Calculated properties

InNb2Ti2 (P4/nmm) by anisotropic Eliashberg theory in r2SCAN -> superconducting transition temperature from anisotropic Eliashberg theory with the r2SCAN functional 7.9 K
ReW (P42/mmc) by anisotropic Eliashberg theory in r2SCAN -> superconducting transition temperature from anisotropic Eliashberg theory with the r2SCAN functional 15.5 K [experiment: ReW (tetragonal, P42/mnm): superconducting temperature 5.2 K]
CaZn2 (P63/mmc) by anisotropic Eliashberg theory in r2SCAN -> superconducting transition temperature from anisotropic Eliashberg theory with the r2SCAN functional 0.4 K
BaCu2Zn9 (I41/amd) by anisotropic Eliashberg theory in r2SCAN -> superconducting transition temperature from anisotropic Eliashberg theory with the r2SCAN functional 0.1 K
GaMg2Zn3 (P63/mmc) by anisotropic Eliashberg theory in r2SCAN -> superconducting transition temperature from anisotropic Eliashberg theory with the r2SCAN functional 0.2 K
ScHf5C6 (P4/mmm) by anisotropic Eliashberg theory in r2SCAN -> superconducting transition temperature from anisotropic Eliashberg theory with the r2SCAN functional 0.0 K
HfNb5 (P-3m1) by anisotropic Eliashberg theory in r2SCAN -> superconducting transition temperature from anisotropic Eliashberg theory with the r2SCAN functional 19.5 K
Nb6SnAs (F4132) by anisotropic Eliashberg theory in r2SCAN -> superconducting transition temperature from anisotropic Eliashberg theory with the r2SCAN functional 11.7 K
Nb6PbTaZr2 (P4/mmm) by anisotropic Eliashberg theory in r2SCAN -> superconducting transition temperature from anisotropic Eliashberg theory with the r2SCAN functional 12.9 K
C5Mo3SiZr3 (R3m) by anisotropic Eliashberg theory in r2SCAN -> superconducting transition temperature from anisotropic Eliashberg theory with the r2SCAN functional 6.3 K
Pd3Te4 (Fd-3m) by anisotropic Eliashberg theory in r2SCAN -> superconducting transition temperature from anisotropic Eliashberg theory with the r2SCAN functional 0.4 K [experiment: Pd1.5Te2 (alloy): superconducting temperature 2.21 K]
C3Nb4O2 (R-3m) by anisotropic Eliashberg theory in r2SCAN -> superconducting transition temperature from anisotropic Eliashberg theory with the r2SCAN functional 28.6 K